crystal & space group & case & theory & remark & result \\
\hline
CaMg$_5$As$_4$ & P$\bar{3}$m1 & - & r2SCAN+D4 & - & hole effective mass m$_h$* harmonically averaged over directions 0.271 m_0 \\
Y5AuSe4 & I4/m & - & r2SCAN & - & N(E) within ~0.2 eV of E$_F$ 0.309 states/eV per atom \\
Sr$_2$AgCuO$_4$ & P4/mmm & - & PBEsol & - & Voigt–Reuss–Hill shear modulus 60.86 GPa; polycrystalline Young's modulus (Hill) 154.7 GPa; C$_{11}$ 279.1 GPa; C$_{12}$ 110.1 GPa; C$_{13}$ 38.73 GPa; C$_{33}$ 153.0 GPa \\
Pb5Sn2Se7 & C2/m & N substituting for Se (site 4 of 4), 1 in 14 & HSE06 & - & energy of substitution 3.95 eV \\
stannite Cu$_2$ZnSiTe$_4$ & - & Fe-on-Si substitution ($\mathrm{Fe_{Si}}$), 1 out of 4 & PET-OMat-S (machine-learned potential) & - & energy of substitution 0.69 eV \\
Nb2W3Mo2 & R-3m & neutral W-on-Mo antisite, 28-atom cell, from the pure elements & r2SCAN & - & formation enthalpy 0.11 eV \\
BaMgCu & P4/nmm & - & r2SCAN & - & N(E) within ~0.2 eV of E$_F$ 0.737 states/eV per atom \\
ordered ZrIn$_{0.5}$Al$_{0.5}$ & I4/mmm & - & HSE06 & - & N(E) within ~0.4 eV of E$_F$ 0.511 states/eV per atom \\
V3Cr3Ge2 & R32 & - & PBEsol & - & N(E) within ~0.4 eV of E$_F$ 0.592 states/eV per atom \\
Sr3AsSb & Pmmn & (100) surface, 7.1 Å film & HSE06 & - & calculated bandgap 0.59 eV \\
GaAlSb2 & Pmn21 & (100) surface, 4.3 Å film & HSEsol+SOC & - & calculated minimum vertical band gap 1.947 eV \\
ZrPd$_3$Ge$_3$Si & Pm & neutral vacancy on the Ge sublattice ($\mathrm{V_{Ge}}$) (next to 4 Ge, 5 Pd and 1 Zr), 32-atom cell, μ$_i$ = μ$_i$(pure element) & PBEsol & - & formation enthalpy 0.74 eV \\
NaAcTe$_2$ & - & (11$\bar{2}$0) slab, ~9 Å thick ({110} of the parent cubic lattice), outermost Ac replaced by La & PBEsol & - & ionisation energy 4.71 eV \\
Mn$_2$CuAs$_2$O$_8$ & P$\bar{1}$ & (001) face, 6.2 Å thick film & PBEsol & - & EA 5.68 eV \\
Zr$_3$PTe$_{14}$ & P1 & closely spaced dopants & r2SCAN+rVV10 & - & calculated gap between the highest occupied and lowest unoccupied levels 0.000 eV \\
AlIrRuMo$_{5}$ & Pmm2 & V$_{Ir}^{0}$ center, 32-atom host supercell, chemical potentials taken from the elemental phases & MACE-MPA-0 (machine-learned potential) & - & formation enthalpy 2.90 eV \\
Ca$_2$AlGeAs & P$\bar{1}$ & Si-on-As substitution ($\mathrm{Si_{As}}$), 1 out of 6 & PET-OMat-S (machine-learned potential) & - & energy of substitution 2.14 eV \\
Pb$_6$Se$_5$Te & C2/m & - & HSE06 & doubtful: it includes the strain energy of another functional's geometry & formation enthalpy -0.58 eV/atom \\
Ba$_2$Pd$_6$AlSb & R$\bar{3}$m & (11$\bar{2}$0) face, 6.8 Å thick film & optB88-vdW & doubtful: the cells may differ in a second way, such as a distortion that only some of them made, so their differences needn't come from the stated change & E$_{vac}$ − E$_F$ 4.00 eV \\
SrPtZn & Pnma & (010) face, 6.7 Å thick film & PBEsol & - & calculated bandgap 0.00 eV \\
VNbO4 & C2/c & (110) surface, 8.8 Å film & HSE06 & - & EA 3.77 eV \\
V$_2$AlN & P6$_3$/mmc & (11$\bar{2}$0) face, 4.3 Å thick film & r2SCAN+D3(BJ) & - & E$_{vac}$ − E$_F$ 3.85 eV \\
CaZnAsCl & R$\bar{3}$m & - & rVV10 & - & lowest zone-center optical phonon frequency (negative if imaginary) 38.12 cm^-1 \\
Zr$_4$InN$_3$ & P6$_3$/mmc & - & PBEsol & - & N(E) within ~0.4 eV of E$_F$ 0.280 states/eV per atom \\